Computed values

the CrO<sub>2</sub>F<sub>2</sub> crystal (layered structure, space group P21/c, 4 formula units per primitive cell) was studied in PBE0-D4//rev-vdW-DF2 (remark: the same calculation in rev-vdW-DF2 missed its lab check on differences between like compounds; melting and decomposition are ignored; the volume may be wrong, to judge by measurements; the crystal's bond lengths may be wrong, to judge by measurements), where its log10(p<sub>vap</sub>/Pa) at -175 °C equals -3.7, its log10(p<sub>vap</sub>/Pa) at -125 °C equals 2.4, its log10(p<sub>vap</sub>/Pa) at 25 °C equals 8.2 and its sublimation temperature at 1 Torr vapor pressure equals 145 K.